crystal & symmetry & case & method & remark & result \\
\hline
zinc blende magnesium telluride & - & substitutional lithium on the magnesium site & DD-RSH-CAM & further charges may be stable & (1+/0) charge transition level above the VBM 0.73 eV; (1+/0) charge transition level below the CBM 3.30 eV; (0/1-) charge transition level above the VBM 0.84 eV; (0/1-) charge transition level below the CBM 3.20 eV \\
Ni2Hf0.5Ta0.5Al & Fm-3m & random alloy & DFT (r2SCAN) & - & energy of mixing -6.4 meV atom⁻¹; enthalpic interaction parameter -0.102 eV per shared site; ρ_calc 10.01 g/cm³; V/V_Vegard − 1 0.1 % \\
SnPtO4 & I41md & (211) surface plane, top layer O, then Pt, O, O and Sn, from the bulk band edges & hybrid DFT (HSE06) & - & electron affinity χ 4.8 eV \\
monoclinic hafnium dioxide & P21/c & substitutional lanthanum on the hafnium site next to interstitial copper & hybrid DFT (HSE06) & the host may rearrange around La_Hf(+2) & pairing energy for Fermi level at the host's own trapped hole's level (isolated defects minus complex) -0.01 eV \\
TiCsF4 & P4/nmm & (100) surface plane, top layer a half-occupied layer of CsF, then F, from the bulk band edges & hybrid DFT (HSE06) & - & electron affinity χ 0.8 eV \\
HgMg2Se3 & Cc & substitutional fluorine on the selenium site, at (0.37, 0.09, 0.12), Wyckoff 4a & r2SCAN+rVV10 with HSE06 band edges & - & (1+/1-) charge transition level above the VBM 1.53 eV; (1+/1-) charge transition level below the CBM 0.67 eV \\
spinel magnesium chromite & - & (100) surface plane, top layer a half-occupied layer of Cr, then 2 O & r2SCAN+U & - & surface energy σ 2.9 J/m2 \\
SnMgAsP & I212121 & tin vacancy, optimal growth conditions for forming the defect & r2SCAN+rVV10 with HSE06 band edges & further charges may be stable & formation energy with the Fermi level at midgap 2.09 eV \\
ordered In0.75Ga0.25N & Cm & gallium vacancy, at the chemical potentials of the host's decomposition phases & r2SCAN with HSE06 band edges & - & E_form at the VBM (q = +3) 2.35 eV; E_form at the VBM (q = +2) 3.07 eV; E_form at the VBM (q = +1) 3.51 eV; E_form at the VBM (q = 0) 4.51 eV \\
low quartz (silicon dioxide) & - & oxygen vacancy next to the silicon vacancy & DFT (r2SCAN) & v_O–v_Si(-2) may not be converged & (1-/2-) charge transition level above the VBM 3.20 eV \\
delafossite copper(I) gallium oxide & R-3m & substitutional magnesium on the copper site, optimal growth conditions for forming the defect & r2SCAN with HSE06 band edges & further charges may be stable & formation energy with the Fermi level at midgap 2.63 eV \\
Sc6CN2 & C2/m & (001) surface plane, top layer N, then Sc, Sc and N and, on the other side, top layer Sc, then Sc and C & DFT (r2SCAN) & - & averaged surface energy E_surf 1.93 J/m2; mean tensile surface stress τ (in-plane average) 0.5 N/m \\
C8H11NO7 & P-1 & (10-1) surface plane, top layer H2O, then H2C2O & r2SCAN+rVV10 & - & mean tensile surface stress (τ_11 + τ_22)/2 0.1 N/m \\
AgCuGa2Se4 & I-4 & Cu on Ag's site, in the growth that favours it most & r2SCAN with HSE06 band edges & - & E_form at the VBM (q = 0) -0.03 eV \\
SnIn2ZnO6 & R3 & (11-20) surface plane, top layer O, then O and O, from the bulk band edges & hybrid DFT (HSE06) & - & E_vac − E_VBM 8.2 eV \\
L12 IrMn3 & - & (111) surface plane, top layer IrMn3, then IrMn3 & DFT (r2SCAN) & - & Δz of surface Ir (positive away from the slab center) -0.12 Å \\
Ca3Ge4 & P63/m & interstitial hydrogen & r2SCAN with HSE06 band edges & further charges may be stable & (1+/1-) charge transition level above the VBM 0.43 eV; (1+/1-) charge transition level below the CBM 0.26 eV \\
Rb3Tl2I5 & C2/m & F on I's site, site 4i at 0.2 0 0.31, in the growth that favours it most & r2SCAN+rVV10 with HSE06 band edges & further charges may be stable & E_form at the VBM (q = 0) 0.71 eV \\
MnTe2O5 & Pbcn & - & r2SCAN+U & - & formation energy from the elements -1.4 eV atom⁻¹ \\
zircon scandium orthovanadate & - & substitutional molybdenum on the vanadium site & r2SCAN with HSE06 band edges & further charges may be stable & (1+/0) charge transition level above the VBM 3.65 eV; (1+/0) charge transition level below the CBM 0.51 eV \\
strontium cyanate & R3c & (11-20) surface plane, top layer O, then O and Sr, from the bulk band edges & hybrid DFT (HSE06) & - & E_vac − E_VBM 6.2 eV \\
AuAsSe & Pca21 & - & r2SCAN+rVV10 & - & layer exfoliation energy 26.5 meV/Å^2; exfoliation energy 153 meV atom⁻¹; single-layer ionization energy (IE) 5.37 eV \\
Cd4TeSeS2 & I-42m & substitutional fluorine on the selenium site & r2SCAN+rVV10 with HSE06 band edges & - & photoluminescence linewidth at 300 K for recombination of a valence-band hole with the defect in charge state -1 0.38 eV \\
trisodium trithioarsenite & P213 & substitutional gadolinium on the sodium site, at (0.82, 0.82, 0.82), Wyckoff 4a & r2SCAN with HSE06 band edges & further charges may be stable; 4f levels left out & (1+/0) charge transition level above the VBM 1.89 eV; (1+/0) charge transition level below the CBM 1.54 eV \\
Sc2Se2S & C2/m & antisite sulfur on the selenium sublattice, optimal growth conditions for forming the defect & r2SCAN with HSE06 band edges & - & E_form at the VBM (q = 0) 0.06 eV \\
NbNdNaKO5 & P4/nmm & (100) surface plane, top layer 2 O, then KNaNdNbO, from the bulk band edges & hybrid DFT (HSE06) & 4f levels left out & electron affinity χ 0.2 eV \\
2H-silver cobaltite & - & oxygen interstitial, optimal growth conditions for forming the defect & r2SCAN with HSE06 band edges & further charges may be stable & formation energy with the Fermi level at midgap 3.46 eV \\
tetranickel nitride & Pm-3m & (100) surface plane, top layer Ni2N, then 2 Ni & DFT (r2SCAN) & - & electron work function 5.1 eV \\
AlGaSr2Se5 & Cmc21 & antisite gallium on the strontium sublattice, at (0, 0.12, 0.38), Wyckoff 4a & r2SCAN+rVV10 with HSE06 band edges & further charges may be stable & (1+/1-) charge transition level above the VBM 1.10 eV; (1+/1-) charge transition level below the CBM 1.17 eV \\
LuPS4 & P21/c & - & hybrid DFT (HSE06) & - & calculated monolayer energy gap 3.38 eV \\
FeBi3O7 & P21 & (100) surface plane, top layer 2 Bi, then O, from the bulk band edges & hybrid DFT (HSE06) & - & E_vac − E_VBM 5.3 eV \\
Al2Ag2Se3S & C2 & substitutional fluorine on the sulfur site & r2SCAN with HSE06 band edges & - & zero-phonon line for hole capture in charge state -1 1.34 eV; d_FC (hole capture, initial charge state -1) 0.43 eV; ⟨ħω⟩ (h⁺ capture, initial q = -1) 24 meV; S (Huang–Rhys, lower bound) for h⁺ capture at q = -1 18.2; classical barrier for nonradiative hole capture in charge state -1 0.47 eV; luminescence peak if a centre of charge -1 captures a hole radiatively 0.90 eV \\